corundum (aluminium oxide), carbon interstitial (C_i), charge state +4, free-carrier scattering neglected, defect concentration 1 × 10²⁰ cm⁻³ by HSE06 (partly with r2SCAN force constants) + T-matrix and Boltzmann transport (remark: the same calculation in r2SCAN missed its lab check on dopants that give free carriers; the defect's scattering is probably a little low) -> mean phonon-defect scattering rate from the force-constant change alone (2 THz) 1.5 ns⁻¹, mean phonon-defect scattering rate from the force-constant change alone (3 THz) 7.2 ns⁻¹, mean phonon-defect scattering rate from the force-constant change alone (4 THz) 27 ns⁻¹, mean phonon-defect scattering rate from the force-constant change alone (6 THz) 280 ns⁻¹, mean phonon-defect scattering rate from the force-constant change alone (8 THz) 290 ns⁻¹, mean phonon-defect scattering rate from the force-constant change alone (12 THz) 310 ns⁻¹
aluminium arsenide (AlAs), hydrogen substituting for arsenic (H_As), uncharged, H shifted off its lattice site, akin to an interstitial next to a vacancy, 1E20 defects per cm³ by PBEsol (partly with r2SCAN force constants) + T-matrix and Boltzmann transport (remark: the same calculation in r2SCAN missed its lab check) -> mean phonon-defect scattering rate from the force-constant change alone (0.5 THz) 0.11 ns⁻¹, mean phonon-defect scattering rate from the force-constant change alone (1 THz) 3.5 ns⁻¹, mean phonon-defect scattering rate from the force-constant change alone (1.5 THz) 130 ns⁻¹, mean phonon-defect scattering rate from the force-constant change alone (2 THz) 89 ns⁻¹, mean phonon-defect scattering rate from the force-constant change alone (3 THz) 91 ns⁻¹, mean phonon-defect scattering rate from the force-constant change alone (4 THz) 82 ns⁻¹
4H-carborundum (space group P6_3mc, no. 186), boron substituting for silicon (B_Si), 4H, hexagonal silicon site, -1 charge state, defect density 1e20 cm⁻³, electron-phonon scattering neglected by HSE06 (partly with r2SCAN force constants) + T-matrix and Boltzmann transport (remark: the same calculation in r2SCAN missed its lab check on dopants that give free carriers; the defect's scattering is probably a little low) -> mean phonon-defect scattering rate from the force-constant change alone (2 THz) 0.0082 ns⁻¹, mean phonon-defect scattering rate from the force-constant change alone (3 THz) 0.046 ns⁻¹, mean phonon-defect scattering rate from the force-constant change alone (4 THz) 0.17 ns⁻¹, mean phonon-defect scattering rate from the force-constant change alone (6 THz) 1.2 ns⁻¹, mean phonon-defect scattering rate from the force-constant change alone (8 THz) 6.6 ns⁻¹, mean phonon-defect scattering rate from the force-constant change alone (12 THz) 29 ns⁻¹
diamond (carbon), molybdenum interstitial (Mo_i), neutral, defect concentration 1 × 10²⁰ cm⁻³ by PBEsol (partly with r2SCAN force constants) + T-matrix and Boltzmann transport (remark: the same calculation in r2SCAN missed its lab check; from a small supercell, whose images affect the defect strongly) -> mean phonon-defect scattering rate from the force-constant change alone (4 THz) 0.42 ns⁻¹, mean phonon-defect scattering rate from the force-constant change alone (6 THz) 2.2 ns⁻¹, mean phonon-defect scattering rate from the force-constant change alone (8 THz) 7.3 ns⁻¹, mean phonon-defect scattering rate from the force-constant change alone (12 THz) 54 ns⁻¹, mean phonon-defect scattering rate from the force-constant change alone (16 THz) 200 ns⁻¹, mean phonon-defect scattering rate from the force-constant change alone (24 THz) 150 ns⁻¹
beta-Ga2O3 (space group C2/m), Au on Ga's site, octahedral Ga site, charge +2, no free-carrier scattering, 1e20 defects/cm³ by HSE06 (partly with r2SCAN force constants) + T-matrix and Boltzmann transport (remark: the same calculation in r2SCAN missed its lab check on dopants that give free carriers; the defect's scattering is probably a little low) -> mean phonon-defect scattering rate from the force-constant change alone (1.5 THz) 1.1 ns⁻¹, mean phonon-defect scattering rate from the force-constant change alone (2 THz) 5.8 ns⁻¹, mean phonon-defect scattering rate from the force-constant change alone (3 THz) 28 ns⁻¹, mean phonon-defect scattering rate from the force-constant change alone (4 THz) 57 ns⁻¹, mean phonon-defect scattering rate from the force-constant change alone (6 THz) 75 ns⁻¹
IGZO (ZnInGaO4) (space group R3m, no. 160), lithium interstitial (Li_i), ordered structure, +1 charge state, defect concentration 1×10²⁰ cm⁻³, electron-phonon scattering neglected by HSE06 (partly with r2SCAN force constants) + T-matrix and Boltzmann transport (remark: the same calculation in r2SCAN missed its lab check on dopants that give free carriers; the defect's scattering is probably a little low; the real, disordered material conducts heat much less well) -> mean phonon-defect scattering rate from the force-constant change alone (0.5 THz) 0.011 ns⁻¹, mean phonon-defect scattering rate from the force-constant change alone (1 THz) 0.18 ns⁻¹, mean phonon-defect scattering rate from the force-constant change alone (1.5 THz) 1.0 ns⁻¹, mean phonon-defect scattering rate from the force-constant change alone (2 THz) 3.4 ns⁻¹, mean phonon-defect scattering rate from the force-constant change alone (3 THz) 41 ns⁻¹, mean phonon-defect scattering rate from the force-constant change alone (4 THz) 55 ns⁻¹
zinc-blende GeSi, beryllium substituting for silicon (Be_Si), ordered structure, -2 charge state, defect concentration 1×10²⁰ cm⁻³, electron-phonon scattering neglected by PBEsol (partly with r2SCAN force constants) + T-matrix and Boltzmann transport (remark: the same calculation in r2SCAN missed its lab check on dopants that give free carriers; the change in the bonds probably reaches beyond the atoms calculated; the real, disordered material conducts heat much less well) -> mean phonon-defect scattering rate from the force-constant change alone (0.5 THz) 0.0052 ns⁻¹, mean phonon-defect scattering rate from the force-constant change alone (1 THz) 0.089 ns⁻¹, mean phonon-defect scattering rate from the force-constant change alone (1.5 THz) 0.56 ns⁻¹, mean phonon-defect scattering rate from the force-constant change alone (2 THz) 3.6 ns⁻¹, mean phonon-defect scattering rate from the force-constant change alone (3 THz) 25 ns⁻¹, mean phonon-defect scattering rate from the force-constant change alone (4 THz) 20 ns⁻¹
gallium(III) arsenide (GaAs), iron interstitial (Fe_i), charge state 0, 2 unpaired spins, defect concentration 1e20 cm⁻³ by HSE06 (partly with r2SCAN force constants) + T-matrix and Boltzmann transport (remark: the same calculation in r2SCAN missed its lab check; leaves out scattering by the defect's spin or reorientation) -> mean phonon-defect scattering rate from the force-constant change alone (0.5 THz) 0.018 ns⁻¹, mean phonon-defect scattering rate from the force-constant change alone (1 THz) 0.33 ns⁻¹, mean phonon-defect scattering rate from the force-constant change alone (1.5 THz) 2.7 ns⁻¹, mean phonon-defect scattering rate from the force-constant change alone (2 THz) 22 ns⁻¹, mean phonon-defect scattering rate from the force-constant change alone (3 THz) 31 ns⁻¹, mean phonon-defect scattering rate from the force-constant change alone (4 THz) 7.1 ns⁻¹
elemental silicon (Si), substitutional nitrogen (N_Si), charge state 0, 1 unpaired spin, N displaced from the lattice site, defect density 1e20 cm⁻³ by PBEsol (partly with r2SCAN force constants) + T-matrix and Boltzmann transport (remark: the same calculation in r2SCAN missed its lab check; leaves out scattering by the defect's spin or reorientation; from a small supercell, whose images affect the defect strongly; sensitive to a small gap between the defect's levels) -> mean phonon-defect scattering rate from the force-constant change alone (1 THz) 0.25 ns⁻¹, mean phonon-defect scattering rate from the force-constant change alone (1.5 THz) 1.5 ns⁻¹, mean phonon-defect scattering rate from the force-constant change alone (2 THz) 6.6 ns⁻¹, mean phonon-defect scattering rate from the force-constant change alone (3 THz) 100 ns⁻¹, mean phonon-defect scattering rate from the force-constant change alone (4 THz) 100 ns⁻¹, mean phonon-defect scattering rate from the force-constant change alone (6 THz) 120 ns⁻¹
beta-trisilicon tetranitride, tantalum substituting for silicon (Ta_Si), charge state +1, free-carrier scattering neglected, defect concentration 1 × 10²⁰ cm⁻³ by r2SCAN + T-matrix and Boltzmann transport (remark: this method missed its lab check on dopants that give free carriers; the defect's scattering is probably a little low; this method makes the pure crystal's conductivity far too high) -> mean phonon-defect scattering rate from the force-constant change alone (2 THz) 0.79 ns⁻¹, mean phonon-defect scattering rate from the force-constant change alone (3 THz) 9.9 ns⁻¹, mean phonon-defect scattering rate from the force-constant change alone (4 THz) 15 ns⁻¹, mean phonon-defect scattering rate from the force-constant change alone (6 THz) 93 ns⁻¹, mean phonon-defect scattering rate from the force-constant change alone (8 THz) 96 ns⁻¹, mean phonon-defect scattering rate from the force-constant change alone (12 THz) 75 ns⁻¹
cubic boron monoarsenide, oxygen substituting for arsenic (O_As), Q = -1 e, N_unpaired = 2, off-site relaxation of O, free-carrier scattering omitted, N_defect = 1 x 10^20 cm^-3 by r2SCAN + T-matrix and Boltzmann transport (remark: this method missed its lab check on dopants that give free carriers; leaves out scattering by the defect's spin or reorientation) -> mean phonon-defect scattering rate from the force-constant change alone (1.5 THz) 0.89 ns⁻¹, mean phonon-defect scattering rate from the force-constant change alone (2 THz) 3.4 ns⁻¹, mean phonon-defect scattering rate from the force-constant change alone (3 THz) 89 ns⁻¹, mean phonon-defect scattering rate from the force-constant change alone (4 THz) 130 ns⁻¹, mean phonon-defect scattering rate from the force-constant change alone (6 THz) 75 ns⁻¹, mean phonon-defect scattering rate from the force-constant change alone (8 THz) 79 ns⁻¹
wurtzite AlN (space group P63mc), interstitial Ni, neutral, 1e20 defects/cm³ by PBEsol (partly with r2SCAN force constants) + T-matrix and Boltzmann transport (remark: the same calculation in r2SCAN missed its lab check) -> mean phonon-defect scattering rate from the force-constant change alone (2 THz) 0.15 ns⁻¹, mean phonon-defect scattering rate from the force-constant change alone (3 THz) 0.91 ns⁻¹, mean phonon-defect scattering rate from the force-constant change alone (4 THz) 3.4 ns⁻¹, mean phonon-defect scattering rate from the force-constant change alone (6 THz) 32 ns⁻¹, mean phonon-defect scattering rate from the force-constant change alone (8 THz) 100 ns⁻¹, mean phonon-defect scattering rate from the force-constant change alone (12 THz) 170 ns⁻¹